Calculated properties

pre-reaction complex of the gas-phase protolysis BCl₃ + CH₃SH → BCl₂SCH₃ + HCl, S = 0 by PBE0-D3(BJ)//ωB97X-D3(BJ) (remark: not checked against measurements) → relative enthalpy at 298 K (vs. separated reactants) -42.8 kJ mol⁻¹
product complex for the gas-phase abstraction reaction TiCl₄ + GeH₃ → TiCl₃ + GeH₃Cl, in the doublet electronic state by PW6B95-D3(BJ)//ωB97X-D3(BJ) (remark: not checked against measurements) → relative enthalpy at 298 K (vs. separated reactants) -102.5 kJ mol⁻¹
product complex of the gas-phase protolysis Rh(MeCp)(chd) + CH3CH2OH → Rh(CH3CH2O)(chd) + MeCpH, singlet; MeCpH: 1-methylcyclopentadiene, chd: 1,3-cyclohexadiene by PW6B95-D3(BJ)//ωB97X-D3(BJ) (remark: not checked against measurements) → relative enthalpy at 298 K (vs. separated reactants) 94.6 kJ mol⁻¹
product-side complex on the gas-phase ligand-exchange pathway from Ga(CH₃)₃ + SiF₄ to Ga(CH₃)₂F + SiF₃CH₃, S = 0 by PW6B95-D3(BJ)//ωB97X-D3(BJ) (remark: not checked against measurements) → relative enthalpy at 298 K (vs. separated reactants) -38.5 kJ mol⁻¹
the reactant complex of the gas-phase ligand exchange RhF6 + SiH3N(CH3)2 → Rh(N(CH3)2)F5 + SiH3F, quartet by r2SCAN-D4//ωB97X-D3(BJ) (remark: not checked against measurements) → relative enthalpy at 298 K (vs. separated reactants) -182.0 kJ mol⁻¹
product complex of the gas-phase protolysis NiCp2 + HBr → NiCpBr + CpH, total spin 1 by PBE0-D3(BJ)//ωB97X-D3(BJ) (remark: not checked against measurements) → relative enthalpy at 298 K (vs. separated reactants) -43.4 kJ mol⁻¹
an intermediate of the gas-phase ligand exchange Rh(C2H5)2Cl + Zn(C2H5)2 → Rh(C2H5)3 + Zn(C2H5)Cl, singlet, with both the old and the new bonds, off the path by PW6B95-D3(BJ)//ωB97X-D3(BJ) (remark: not checked against measurements) → relative enthalpy at 298 K (vs. separated reactants) -78.0 kJ mol⁻¹
intermediate in the gas-phase exchange of ligands between Co(CH₂CHCH₂)(CO)₃ and AlH(CH₃)₂ to give CoH(CO)₃ and Al(CH₂CHCH₂)(CH₃)₂, off-path singlet with both the original and the newly formed bonds by r2SCAN-D4//ωB97X-D3(BJ) (ωB97X-V for some structures) (remark: not checked against measurements) → relative enthalpy at 298 K (vs. separated reactants) -55.3 kJ mol⁻¹
product-side complex on the gas-phase ligand-exchange pathway from Ta(CH₃)₃Cl₂ + AlCl₃ to Ta(CH₃)₂Cl₃ + Al(CH₃)Cl₂, S = 0 by r2SCAN-D4//ωB97X-D3(BJ) (remark: not checked against measurements) → relative enthalpy at 298 K (vs. separated reactants) -78.1 kJ mol⁻¹
entrance-channel complex of the gas-phase WO(CH₃)F₃ + Al(CH₃)₃ → WO(CH₃)₂F₂ + Al(CH₃)₂F exchange reaction, S = 0 by ωB97M-V//ωB97X-D3(BJ) (remark: not checked against measurements) → relative enthalpy at 298 K (vs. separated reactants) -34.0 kJ mol⁻¹
product-side complex on the gas-phase ligand-exchange pathway from Al(CH₃)₂Cl + BCl₃ to Al(CH₃)Cl₂ + BCl₂CH₃, S = 0 by PBE0-D3(BJ)//ωB97X-D3(BJ) (remark: not checked against measurements) → relative enthalpy at 298 K (vs. separated reactants) -143.2 kJ mol⁻¹
intermediate of the gas-phase protolysis WH2Cp2 + PH3 → WH2(PH2)Cp + CpH, singlet, containing the reactant's W–C bond and the product's W–P bond but no other reacting bond by PW6B95-D3(BJ)//ωB97X-D3(BJ) (remark: not checked against measurements) → relative enthalpy at 298 K (vs. separated reactants) 141.6 kJ mol⁻¹
intermediate in the gas-phase exchange of ligands between RhHCl₂ and BH₃ to give RhH₂Cl and BH₂Cl, triplet, with both the old and the new bonds, off the path by ωB97M-V//ωB97X-D3(BJ) (remark: not checked against measurements) → relative enthalpy at 298 K (vs. separated reactants) -123.8 kJ mol⁻¹
reactant complex of the gas-phase ligand exchange Ni(tmeda)Cl2 + SiH(CH3)3 → NiH(tmeda)Cl + SiCl(CH3)3, triplet; tmeda: tetramethylethylenediamine by PW6B95-D3(BJ)//ωB97X-D3(BJ) (remark: not checked against measurements) → relative enthalpy at 298 K (vs. separated reactants) -31.8 kJ mol⁻¹
product-side complex on the gas-phase ligand-exchange pathway from RhCl(PF₃)₂ + SiH₂I₂ to RhI(PF₃)₂ + SiH₂ClI, S = 0 by PW6B95-D3(BJ)//ωB97X-D3(BJ) (remark: not checked against measurements) → relative enthalpy at 298 K (vs. separated reactants) -151.5 kJ mol⁻¹
the reactant complex of the gas-phase abstraction Ir(acac)(cod) + CH3 → Ir(cyclo[CH2CH2CHCHCH2CHCHCH])(acac) + CH4, doublet; acac: acetylacetonate, cod: 1,5-cyclooctadiene by PW6B95-D3(BJ)//ωB97X-D3(BJ) (remark: not checked against measurements) → relative enthalpy at 298 K (vs. separated reactants) -68.6 kJ mol⁻¹
the product complex of the gas-phase abstraction VOCl3 + SiCl3 → VOCl2 + SiCl4, doublet by r2SCAN-D4//ωB97X-D3(BJ) (remark: not checked against measurements) → relative enthalpy at 298 K (vs. separated reactants) -133.7 kJ mol⁻¹
pre-reaction complex of the gas-phase protolysis Sc(CH₃O)₂Br + CH₃OH → Sc(CH₃O)₃ + HBr, S = 0 by PW6B95-D3(BJ)//ωB97X-D3(BJ) (remark: not checked against measurements) → relative enthalpy at 298 K (vs. separated reactants) -104.4 kJ mol⁻¹
product-side complex on the gas-phase ligand-exchange pathway from Nb(CH₃)₃Cl₂ + Zn(C₂H₅)₂ to Nb(C₂H₅)(CH₃)₂Cl₂ + Zn(C₂H₅)(CH₃), S = 0 by PBE0-D3(BJ)//ωB97X-D3(BJ) (remark: not checked against measurements) → relative enthalpy at 298 K (vs. separated reactants) -29.7 kJ mol⁻¹
reactant complex of the gas-phase protolysis Ir(EtCp)(CO)2 + HCl → IrCl(CO)2 + EtCpH, singlet; EtCpH: 1-ethylcyclopentadiene by r2SCAN-D4//ωB97X-D3(BJ) (remark: not checked against measurements) → relative enthalpy at 298 K (vs. separated reactants) -31.9 kJ mol⁻¹
gas-phase product complex of the ligand metathesis Pt(acac)2 + BCl₃ → Pt(acac)Cl + BCl₂OC(CH₃)(CHC(CH₃)(O)), singlet; acac: acetylacetonate by PBE0-D3(BJ)//ωB97X-D3(BJ) (remark: not checked against measurements) → relative enthalpy at 298 K (vs. separated reactants) -137.0 kJ mol⁻¹
the reactant complex of the gas-phase reaction Si(CH3)2(N(CH3)2)2 + Si(NH2)(OSiH3)3 → Si(CH3)2(NH2)(N(CH3)2) + Si(OSiH3)3(N(CH3)2), singlet; second reactant: a molecular model of an amino group on oxide; surface modeled: silicon oxynitride by PBE0-D3(BJ)//ωB97X-D3(BJ) (remark: not checked against measurements) → relative enthalpy at 298 K (vs. separated reactants) -32.9 kJ mol⁻¹
the reactant complex of the gas-phase protolysis Ti(CH3)(NH2)Cl2 + NH3 → Ti(CH3)(NH2)2Cl + HCl, singlet by PW6B95-D3(BJ)//ωB97X-D3(BJ) (remark: not checked against measurements) → relative enthalpy at 298 K (vs. separated reactants) -55.6 kJ mol⁻¹
the reactant complex of the gas-phase oxidative addition Pt(CH3)2 + H2S → PtH(CH3)2(SH), singlet by r2SCAN-D4//ωB97X-D3(BJ) (remark: not checked against measurements) → relative enthalpy at 298 K (vs. separated reactants) -82.4 kJ mol⁻¹